Computed values

crystal; system; method; remark; log10 of the rate constant in cm³ molecule⁻¹ s⁻¹ (100 °C, high-pressure limit); log10 of the rate constant in cm³ molecule⁻¹ s⁻¹ (200 °C, high-pressure limit); log10 of the rate constant in cm³ molecule⁻¹ s⁻¹ (300 °C, high-pressure limit); log10 of the rate constant in cm³ molecule⁻¹ s⁻¹ (400 °C, high-pressure limit)
gas-phase ligand exchange Pt(MeCp)(CH3)3 + SiH2Cl2 → Pt(MeCp)(CH3)2Cl + SiH2ClCH3; -; transition-state theory with Eckart tunneling on PW6B95-D3(BJ)//ωB97X-D3(BJ); "not checked against measurements; part of the path wasn't followed, so the barrier may be higher"; -37.3; -32.7; -29.7; -27.6
silylation channel of the gas-phase TaBr₅ + SiH₂Cl₂ reaction leading to Ta(SiHCl₂)Br₄ + HBr; -; transition-state theory with Eckart tunneling on r2SCAN-D4//ωB97X-D3(BJ); not checked against measurements; -33.8; -29.8; -27.1; -25.2
gas-phase proton-transfer reaction Al(C₂H₅)₃ + N₂H₄ → Al(NH₂NH)(C₂H₅)₂ + C₂H₆; -; transition-state theory with Eckart tunneling on PW6B95-D3(BJ)//ωB97X-D3(BJ); the same calculation in ωB97M-V missed its lab check on rates; -16.5; -16.1; -15.8; -15.6
vapor-phase exchange reaction of TiF₄ with SiH₃N(CH₃)₂ yielding Ti(N(CH₃)₂)F₃ and SiH₃F; -; transition-state theory with Eckart tunneling on PBE0-D3(BJ)//ωB97X-D3(BJ); "not checked against measurements; overstated, as the saddle lies below the reactants"; -16.4; -16.1; -15.9; -15.8
gas-phase abstraction from ZrF₄ by atomic hydrogen to form ZrF₃ and HF; -; transition-state theory with Eckart tunneling on ωB97M-V//ωB97X-D3(BJ); not checked against measurements; -23.1; -20.3; -18.5; -17.2
the gas-phase silylation SiHCl3 + Si2H6 → SiH3SiCl3 + SiH4; -; transition-state theory with Eckart tunneling on PBE0-D3(BJ)//ωB97X-D3(BJ); not checked against measurements; -47.9; -40.9; -36.3; -33.0
gas-phase proton-transfer reaction Rh(CH₂CHCH₂)₃ + HI → Rh(CH₂CHCH₂)₂I + CH₃CHCH₂; -; transition-state theory with Eckart tunneling on ωB97M-V//ωB97X-D3(BJ); this method missed its lab check on rates; -18.3; -17.4; -16.8; -16.4
gas-phase protolysis WH2Cp2 + HCl → WHCp2Cl + H2; -; transition-state theory with Eckart tunneling on PW6B95-D3(BJ)//ωB97X-D3(BJ); the same calculation in ωB97M-V missed its lab check on rates; -27.9; -24.6; -22.5; -20.9
gas-phase abstraction reaction of RhCl(CO)₂ with SiCl₃ to give Rh(CO)₂ and SiCl₄; -; transition-state theory with Eckart tunneling on PBE0-D3(BJ)//ωB97X-D3(BJ); "not checked against measurements; in ωB97M-V at 300 °C it's limited by collisions, so only an upper bound; part of the path wasn't followed, so the barrier may be higher; overstated, as the saddle lies below the reactants"; -9.6; -9.6; -9.5; -9.5
the gas-phase reaction C6H5NH2 + cyclo[OSiH2OSiH2OSiH2OSiH2] → C6H5NHSiH2OSiH2OSiH2OSiH2OH; "second reactant: a molecular model of a siloxane ring of four Si; surface modeled: silica"; transition-state theory with Eckart tunneling on ωB97M-V//ωB97X-D3(BJ); not checked against measurements; -33.3; -29.7; -27.3; -25.6
the gas-phase reaction MoOF4 + HOSiH2OSiH2OH → Mo(OSiH2OSiH2OH)(OH)F4; "second reactant: a molecular model of a pair of neighbouring silanols; surface modeled: silica"; transition-state theory with Eckart tunneling on PW6B95-D3(BJ)//ωB97X-D3(BJ) (ωB97X-V for some structures); "not checked against measurements; a proton relay through the neighboring OH wasn't searched, and can be far lower"; -26.3; -24.1; -22.7; -21.6
gas-phase reaction Al(CH3CH(CH3)O)(CH3)2 + SiH3OSiOSiH3 → Al(Si(CH3)(OSiH3)2)(CH3CH(CH3)O)(CH3); "second reactant: a molecular model of a twofold Si, which is a silylene; surface modeled: silica"; transition-state theory with Eckart tunneling on ωB97M-V//ωB97X-D3(BJ); "not checked against measurements; overstated, as the saddle lies below the reactants"; -14.1; -14.7; -15.0; -15.2